Simulation summary

Calculations on Ti_Zr–Sc_Zr in monoclinic O2Zr (P2_1/c, #14) (charge 0, spin 1/2, about C1 symmetry, nucleus: O with 3 Zr at 2.04 to 2.18 Å, 2.9 Å from the atom with the most spin) with DFT-HSE06 (remark: a lower, rearranged state exists) yield a p-orbital spin population in the atom's PAW sphere of 0.025 electrons. Calculations on Hf_Ga–Be_Ga in beta-Ga2O3 (C2/m, #12) (charge +1, spin 1/2, on the Ga site with 4 O at a mean 1.84 Å and the Ga site with 6 O at a mean 2.00 Å, about C1 symmetry, nucleus: O with 1 Be at 1.60 Å and 2 Ga at 1.83 to 1.94 Å, 2.66 Å from the atom with the most spin) with DFT-HSE06 yield a p-orbital spin population in the atom's PAW sphere of 0.021 electrons.